Simulation summary

polar orthorhombic (Pca21) HfO2 with Ca on 3.12% of the cation sites and compensating vacancies on 1.56% of the O sites, (111) film at -2% biaxial strain, one quasi-random Hf31CaO63 cell, uniform polarization reversal with oxygen crossing the cation planes, through Pbcm
functional: r²SCAN+rVV10
anion switching displacement relative to the cations (mean): 0.662 Å
effective charge of an anion over its travel: -2.02 e

t-phase HfO2 (P42/nmc) with 12.5% Sc (cation-site basis) and 3.12% compensating O vacancies (O-site basis), film constrained in plane to the (111) net of the polar phase, biaxially strained by 0%, own lowest-energy orientation, alloy modeled by one Hf28Sc4O62 SQS
functional: DFT (LDA)
remark: not checked against measurements; the tetragonal cell is distorted, and is tetragonal only on average
mean optical dielectric constant: 5.11

dissociative attachment process e + GaFCl → F⁻ + GaCl in the gas phase
functional: r²SCAN-D4//ωB97X-D3(BJ)
remark: not checked against measurements
thermodynamic energy threshold E_thr at 0 K: -0.02 eV

gas-phase dissociation HMe-amd⁺ → CH3NHC(CH3)NCH2⁺ + H, parent molecule: N,N'-dimethylacetamidine
functional: ωB97M-V//ωB97X-D3(BJ)
remark: not checked against measurements
dissociation energy D_0: 1.43 eV

amorphous SiCN:H dielectric whose H atomic fraction is 21% (represented by Si46N32C26H28), reaction Si-C + H2O → Si-OH + H-C of one molecule with one Si-C bond, after reaction at one Si–C bond (1.92 Å) chosen for its low-lying transition state, where the attacked Si had 2 N and 2 C neighbors and the leaving C had 1 H and 3 Si, at 84°, 111° and 113° to the bond
functional: r²SCAN+rVV10
remark: the glass is a bond-switching model
q_Bader(attacked Si): 3.05 e
net atomic charge of the leaving C from Bader analysis: -1.51 e
Bader charge of the oxygen from the molecule: -1.50 e
Bader effective charge of the H atom that undergoes transfer: 0.07 e

decomposition of chemisorbed or physisorbed PH2 to surface-bound PH and H on Al/Rh-terminated RhAl(110)
functional: rev-vdW-DF2
remark: not checked against measurements
surface reaction energy ΔE, each adsorbate in its own cell: 0.02 eV

InGaZnO4 in the R3m structure with 25% Ta occupancy of the Ga positions (dopant density 3.1×10²¹ cm⁻³), gallium and zinc occupying different crystal layers, neutral dopant superlattice, r2SCAN cell parameters of the undoped host, SOC excluded
functional: LAK on r²SCAN geometries
remark: not checked against measurements; dopant states pin the Fermi level, so the carrier count is an estimate
mean energy of the lowest majority-spin Ta d level in the conduction band (above the valence band edge): 4.36 eV
bottom of the lowest majority-spin Ta d level in the conduction band (above the valence band edge): 4.10 eV
top of the lowest majority-spin Ta d level in the conduction band (above the valence band edge): 4.70 eV
electron occupancy of the lowest spin-up (majority) Ta d level in the conduction band: 34 %
share on Ta of the lowest majority-spin Ta d level in the conduction band: 67 %

t-ZrO2 (101) slab in vacuum (P42/nmc, 8 cation layers), indexed in a 3.6 × 3.6 × 5.2 Å basis, double-sided H2O adsorption, 4 per side per 45 Å² cell
functional: LDA on r²SCAN+rVV10 geometries
remark: not checked against measurements; sensitive to the arrangement of H
abs. face-to-face vacuum-level offset: 0.01 eV

surface reaction Rh(hfac)(CO)(ads) → Rh(CO)(ads) + hfac(ads) on Rh(211), hfac: hexafluoroacetylacetonate
functional: r²SCAN+rVV10//rev-vdW-DF2
remark: the same calculation in rev-vdW-DF2 missed its lab check; the slab's lower magnetic state isn't used
activation energy from the adsorbed reactant: 0.79 eV

reduced-density amorphous InGaZnO4 (ρ = 5.53 g cm⁻³), Ga atom (bonded to 5 O; to 4 O without the defect; 2.37 Å from the defect) at interstitial H (charge -1; as a hydroxyl; nearest metals Ga at 2.4 Å, Zn at 2.5 Å, Ga at 2.7 Å, In at 2.9 Å and Zn at 3.0 Å)
functional: LAK on r²SCAN geometries
remark: such values missed their lab check; a learned potential made the glass; metals trap two of the electrons, and in HSE06 such forms are almost never as stable as charge +1; includes a lasting rearrangement of the glass
⁷¹Ga C_Q: 15.7 MHz

hydroxylated (101) face of α-cristobalite SiO2 with 4.9 OH nm⁻² present as single silanols, band of the N-C stretch of CH2 bonded to C and N (mixed with the N-C stretch of CH3 bonded to N; skeletal bend at Hf bonded to three N and two O; the higher in wavenumber of 2 such; one mode per cell) at the reacting site after the step O-H* + Hf(NEtMe)4 → O-Hf(NEtMe)3* + HNEtMe, 1.6 nm² supercell
functional: rev-vdW-DF2
remark: the product may have lower forms
avg. bond length (stretching bonds): 1.465 Å

the asymmetric 44° grain boundary (0 1 -3)/(0 2 -1) in MnP-type NiSi
functional: DFT (r2SCAN)
remark: not checked against measurements
EGB: 0.96 J m-2